Computed values

| Crystal | Space group | Case | Method | Remark | Substitution energy [eV] |
|---|---|---|---|---|---|
| In₂Ga₄P₃Sb₃ | Pmm2, orthorhombic | Cd_In, substituted fraction x = 1/4 | PBE | doubtful: it includes the strain energy of another functional's geometry | 0.14 |
| ScSi2NbO8 | I-4m2 | In substituting for Si (site 2 of 2), 1 in 6 | optB88-vdW | doubtful: it includes the strain energy of another functional's geometry | 7.72 |
| TaSiC₂ | P6₃mc, hexagonal | P_C (next to 3 Si and 1 Ta), substituted fraction x = 1/16 | PET-OMat-S (machine-learned potential) | - | 0.00 |
| bcc elemental iron | - | Mo_Fe, substituted fraction x = 1/32 | SevenNet-l3i5 (machine-learned potential) | - | 0.55 |
| magnesium metatitanate (MgTiO₃) | C2/m, monoclinic | P_O (3-fold site), substituted fraction x = 1/18 | PBEsol | - | 7.10 |
| KMo₃Se₃ | P6₃/m, hexagonal | Cl_Se, substituted fraction x = 1/12 | optB86b-vdW | doubtful: it includes the strain energy of another functional's geometry | 0.51 |
| Al₂InGaO₆ | R3, rhombohedral | Si_Ga, substituted fraction x = 1/4 | SevenNet-0 (machine-learned potential) | - | -1.35 |
| InI | C2/c | Cd substituting for In, 1 in 14 | PET-MAD-S 1.6 (machine-learned potential) | - | 0.69 |
| zinc-blende AlP | F-43m | Mg substituting for Al, 1 in 16 | RPBE | - | 1.28 |
| Ga₆As₅Sb | R3, rhombohedral | Si_Ga (site 3 of 4), substituted fraction x = 1/12 | PET-OMat-S+D3(BJ) (machine-learned potential) | - | 1.13 |
| MgCu₂ | Fd3̄m, cubic | Ni_Cu, substituted fraction x = 1/16 | PBE | - | -0.09 |
| TaMoS4 | P-6m2 | Ga substituting for Mo, 1 in 4 | SevenNet-l3i5 (machine-learned potential) | doubtful: it includes the strain energy of another functional's geometry | 2.83 |
| cuprite dicopper oxide | - | H_O, substituted fraction x = 1/8 | AM05 | doubtful | 2.30 |
| VAl₃O₆ | R3, rhombohedral | Ti_V, substituted fraction x = 1/4 | vdW-DF-C09 | doubtful: it includes the strain energy of another functional's geometry | -1.85 |
| Si₂CGe | Pmm2, orthorhombic | O_C, substituted fraction x = 1/8 | PBEsol | - | -3.48 |
| ZrTiSi₄ | F222, orthorhombic | Ta_Zr, substituted fraction x = 1/6 | PET-OMAD-S (machine-learned potential) | - | -0.04 |
| Pt₃S₂Se₄ | P3̄m1, trigonal | Ga_Pt (next to 6 Se), substituted fraction x = 1/12 | MACE-MPA-0 (machine-learned potential) | doubtful: it includes the strain energy of another functional's geometry | 0.01 |
| L12 LaSn3 | Pm-3m | Y substituting for La, 1 in 8 | SevenNet-l3i5 (machine-learned potential) | - | 0.57 |
| TaMoSSe₃ | P3m1, trigonal | As_Se (site 2 of 3), substituted fraction x = 1/12 | PBE+D3(BJ) | - | 1.29 |
| KAg₂SbS₄ | I4̄2m, tetragonal | Mn_Ag, substituted fraction x = 1/8 | PBE | doubtful | -0.25 |
| TiMoN₂ | P3m1, trigonal | vanadium-on-molybdenum substitution (site 2 of 2), substituted fraction x = 1/8 | r²SCAN | - | -1.20 |
| hexagonal cadmium(II) sulfide | - | Ga_Cd, substituted fraction x = 1/18 | r²SCAN+rVV10 | doubtful: it includes the strain energy of another functional's geometry | 1.06 |
| NbMoS2Se2 | P-6m2 | Sb substituting for Se, 1 in 8 | PBE+D3(BJ) | - | 1.26 |
| TaNb₂CN₂ | P3m1, trigonal | F_C, substituted fraction x = 1/4 | PET-MAD-S 1.6 (machine-learned potential) | - | -1.47 |